Al(C₂H₅)I* dissociation into AlI* and C₂H₅* on the Al-terminated θ-CuAl₂(001) surface by rev-vdW-DF2 → Al-C distance in the transition state (breaking bond) 2.81 Å, magnitude of the transition state's imaginary frequency (rigid slab) 74 cm-1, zero-point correction to the forward barrier -0.03 eV